compound & symmetry & case & method & remark & result \\
\hline
trigonal Sn3VS7Te & P3m1 & - & rVV10+SOC & - & near-Fermi-level density of states (DOS, window half-width ≈ 0.4 eV) 0.269 states/eV per atom; highest spin magnetic moment among all atomic sites 1.356 μB; magnitude of the largest atomic orbital magnetic moment 0.025 μB \\
triclinic Zr3CuAu2Ga3Sn3 & P-1 & -3% (010) biaxial strain, out-of-plane dimension fixed & r²SCAN & - & near-Fermi-level density of states (DOS, window half-width ≈ 0.4 eV) 0.358 states/eV per atom; energy relative to the unstrained structure 29.78 meV per atom; average in-plane stress (tensile positive) -9.245 GPa \\
trigonal HfFe5S6 & P-31m & - & r²SCAN & not the ground state & near-Fermi-level density of states (DOS, window half-width ≈ 0.4 eV) 0.385 states/eV per atom; spin polarisation of the electronic states near the Fermi level -62.41 %; ω_max(Γ) of the simulation cell 348.7 cm-1; highest spin magnetic moment among all atomic sites 3.070 μB \\
Nb2Mo2SSe7 & P3m1 & - & PBEsol & - & near-Fermi-level density of states (DOS, window half-width ≈ 0.4 eV) 0.402 states/eV per atom \\
tetragonal PrCo2B2 & I4/mmm & - & PBEsol & - & near-Fermi-level density of states (DOS, window half-width ≈ 0.4 eV) 1.452 states/eV per atom; spin polarisation of the electronic states near the Fermi level 72.94 %; highest spin magnetic moment among all atomic sites 1.766 μB \\
monoclinic ordered CrTe1.5Se0.5 & P21 & - & r²SCAN & - & near-Fermi-level density of states (DOS, window half-width ≈ 0.4 eV) 0.479 states/eV per atom; spin polarisation of the electronic states near the Fermi level 52.00 %; ω_max(Γ) of the simulation cell 227.7 cm-1; highest spin magnetic moment among all atomic sites 3.418 μB; mixing energy relative to CrSe2 and CrTe2 in the Pa-3 structure 4.614 meV per atom \\
tetragonal Y3AgAuIn & I4/mmm & - & PBEsol & - & near-Fermi-level density of states (DOS, window half-width ≈ 0.4 eV) 0.764 states/eV per atom; G_Hill 32.62 GPa; VRH-averaged elastic modulus E 85.86 GPa; ω_max(Γ) of the simulation cell 176.7 cm-1; mixing energy relative to Y3Ag2In and Y3Au2In in the P4/mmm structure -3.238 meV per atom; Voigt-Reuss-Hill Poisson ratio ν_VRH 0.316 \\
triclinic Nb2Au & P-1 & - & HISS & - & near-Fermi-level density of states (DOS, window half-width ≈ 0.4 eV) 0.620 states/eV per atom \\
tetragonal Hf4CoAg & P4/mmm & - & PBEsol & - & near-Fermi-level density of states (DOS, window half-width ≈ 0.4 eV) 0.708 states/eV per atom; spin polarisation of the electronic states near the Fermi level -6.55 %; highest spin magnetic moment among all atomic sites 0.410 μB \\
orthorhombic SrTiPt2 & Cmmm & - & rev-vdW-DF2 & - & near-Fermi-level density of states (DOS, window half-width ≈ 0.4 eV) 0.661 states/eV per atom \\
orthorhombic Y2Ti3MnAl4C2 & Fmmm & - & PBEsol & not the ground state & near-Fermi-level density of states (DOS, window half-width ≈ 0.4 eV) 0.635 states/eV per atom; spin polarisation of the electronic states near the Fermi level 13.01 %; G_Hill 66.88 GPa; VRH-averaged elastic modulus E 167.5 GPa; highest spin magnetic moment among all atomic sites 1.470 μB; Voigt-Reuss-Hill Poisson ratio ν_VRH 0.252 \\
tetragonal ordered Ta4Al0.5Ga0.5Ge & P422 & biaxially strained by -1.2% in the (001) plane & HSE06 & - & near-Fermi-level density of states (DOS, window half-width ≈ 0.4 eV) 0.424 states/eV per atom; energy relative to the unstrained structure 6.685 meV per atom; average in-plane stress (tensile positive) -4.952 GPa \\
monoclinic RuAl (ruthenium aluminide) & P2/m & - & r²SCAN & - & near-Fermi-level density of states (DOS, window half-width ≈ 0.4 eV) 0.740 states/eV per atom \\
FeSi2 & P4/mmm & - & optB88-vdW & - & near-Fermi-level density of states (DOS, window half-width ≈ 0.4 eV) 0.459 states/eV per atom \\
rhombohedral Ti4Ru & R-3m & - & PBEsol & - & near-Fermi-level density of states (DOS, window half-width ≈ 0.4 eV) 1.063 states/eV per atom; G_Hill 68.81 GPa; VRH-averaged elastic modulus E 179.2 GPa; single-crystal elastic constant C11 236.0 GPa; single-crystal elastic constant C12 109.7 GPa; single-crystal elastic constant C13 98.91 GPa \\
BaIn3Bi & Fmm2 & - & MS-B86bl & - & near-Fermi-level density of states (DOS, window half-width ≈ 0.4 eV) 0.430 states/eV per atom \\
nine-layer rhombohedral barium ruthenate & - & uniaxial strain ε = +0.8% along [0001] & r²SCAN+SOC & - & near-Fermi-level density of states (DOS, window half-width ≈ 0.4 eV) 0.579 states/eV per atom; energy relative to the unstrained structure 0.625 meV per atom; uniaxial stress (+ tensile, − compressive) 1.773 GPa \\
tetragonal FeMn4 & I4/m & - & MS-B86bl & - & near-Fermi-level density of states (DOS, window half-width ≈ 0.4 eV) 0.931 states/eV per atom; highest spin magnetic moment among all atomic sites 2.144 μB \\
tetragonal ordered MnFe2Al1.5In1.5 & I4/mmm & - & r²SCAN+rVV10 & - & near-Fermi-level density of states (DOS, window half-width ≈ 0.4 eV) 0.530 states/eV per atom; spin polarisation of the electronic states near the Fermi level -45.10 %; highest spin magnetic moment among all atomic sites 3.454 μB \\
monoclinic BaMgPdCd & Cm & - & HSE12s & - & near-Fermi-level density of states (DOS, window half-width ≈ 0.4 eV) 0.504 states/eV per atom \\
tetragonal ordered MgHf0.5Zr1.5In3 & I4mm & at 4.5 GPa & WC & - & near-Fermi-level density of states (DOS, window half-width ≈ 0.4 eV) 0.545 states/eV per atom \\
half-Heusler DyPtSb & - & - & r²SCAN & - & near-Fermi-level density of states (DOS, window half-width ≈ 0.4 eV) 1.452 states/eV per atom; spin polarisation of the electronic states near the Fermi level -91.32 %; highest spin magnetic moment among all atomic sites 4.775 μB \\
tetragonal ZrSc3In2Al2 & I4mm & - & r²SCAN & - & near-Fermi-level density of states (DOS, window half-width ≈ 0.4 eV) 0.763 states/eV per atom; ω_max(Γ) of the simulation cell 298.2 cm-1; mixing energy relative to Zr2InAl and Sc2InAl in the P4/mmm structure 12.79 meV per atom \\
Ca6Mg3CdAl2 & I4mm & - & r²SCAN+SOC & - & near-Fermi-level density of states (DOS, window half-width ≈ 0.4 eV) 0.614 states/eV per atom; mixing energy relative to Ca3Mg2Al and Ca3Cd2Al in the P4/mmm structure 1.718 meV per atom \\
tetragonal ordered Ta0.5Nb0.5Ni2Al3 & I4/mmm & - & PBEsol+SOC & - & near-Fermi-level density of states (DOS, window half-width ≈ 0.4 eV) 0.423 states/eV per atom \\
tetragonal Ti4NiAg & P4/mmm & - & PBEsol & - & near-Fermi-level density of states (DOS, window half-width ≈ 0.4 eV) 0.762 states/eV per atom; ω_max(Γ) of the simulation cell 315.1 cm-1 \\
tetragonal Hf2Ti2BiSb & I4mm & - & HSE06 & - & near-Fermi-level density of states (DOS, window half-width ≈ 0.4 eV) 0.479 states/eV per atom \\
tetragonal SrNiSi & P4/nmm & - & BEEF-vdW & - & near-Fermi-level density of states (DOS, window half-width ≈ 0.4 eV) 0.714 states/eV per atom \\
Rh2InSn3 & Fmm2 & - & HSE06 & - & near-Fermi-level density of states (DOS, window half-width ≈ 0.4 eV) 0.360 states/eV per atom; ω_max(Γ) of the simulation cell 231.8 cm-1; mixing energy relative to RhSn2 and RhIn2 in the I4/mcm structure -1.148 meV per atom \\
Mg4Pt3AuSb4 & P-43m & - & PBEsol & doubtful & near-Fermi-level density of states (DOS, window half-width ≈ 0.4 eV) 0.303 states/eV per atom; mixing energy relative to MgPtSb and MgAuSb in the F-43m structure -24.30 meV per atom \\
tetragonal SrCu3O4 & P4/mmm & - & r²SCAN & - & near-Fermi-level density of states (DOS, window half-width ≈ 0.4 eV) 0.260 states/eV per atom; spin polarisation of the electronic states near the Fermi level 17.91 %; highest spin magnetic moment among all atomic sites 0.595 μB \\
orthorhombic Pd4Pt & Fmmm & - & AM05 & - & near-Fermi-level density of states (DOS, window half-width ≈ 0.4 eV) 1.692 states/eV per atom \\